DFT results

According to r²SCAN, InGaZnO4 (R3m) with [W_Zn] = 4.9×10²⁰ cm⁻³ (4% of all Zn sites) (crystal with Ga and Zn in separate layers, periodic array of neutral dopants, at the undoped r2SCAN lattice, site symmetry 3m, no spin-orbit coupling) (remark: not checked against measurements) has a share of the conduction band edge on W of 0.3 % and a spin splitting of the conduction band edge (minority minus majority) of 0.014 eV.